Simulation summary

1. Al(N(CH3)2)2Cp adsorbed on Al-terminated D023-ZrAl3(110): rev-vdW-DF2 (remark: this method missed its lab check on binding energies) Gibbs free energy change on adsorption (harmonic) at 200 °C and 10 Pa -1.37 eV, Gibbs free energy change on adsorption (harmonic) at 300 °C and 10 Pa -1.03 eV, Gibbs free energy change on adsorption (harmonic) at 400 °C and 10 Pa -0.69 eV
2. Al/Ru-terminated RuAl(110) with adsorbed RuF5: RPBE//rev-vdW-DF2 (remark: the same calculation in rev-vdW-DF2 missed its lab check on binding energies) Gibbs free energy change on adsorption (harmonic) at 200 °C and 10 Pa -2.41 eV, Gibbs free energy change on adsorption (harmonic) at 300 °C and 10 Pa -2.13 eV, Gibbs free energy change on adsorption (harmonic) at 400 °C and 10 Pa -1.85 eV